[DFT (r2SCAN)] CaSbF5 (P21/c, #14): average on-site force constant of Ca = 113 N/m, average on-site force constant of Sb = 304 N/m, average on-site force constant of F = 99 N/m
[DFT (r2SCAN)] Mg2ZnMoN4 (I-42m, #121): average on-site force constant of Mg = 175 N/m, average on-site force constant of Zn = 121 N/m, average on-site force constant of Mo = 710 N/m, average on-site force constant of N = 269 N/m